DFT (PBEsol) run on monoclinic YSc4B2N7 [#8] (remark: doubtful: it includes the strain energy of another functional's geometry) finished: energy of formation = -1.37 eV/atom
PET-OMat-S (machine-learned potential) run on orthorhombic NbZrHfN3 [#44] finished: bulk modulus = 258 GPa
DFT (PBEsol) run on orthorhombic HZO [#65], -3% (001) biaxial strain finished: volume = 12.0 Å³/atom
r2SCAN meta-GGA run on c-hafnium dioxide finished: hole mass (harmonic mean over directions) = 0.711 m_e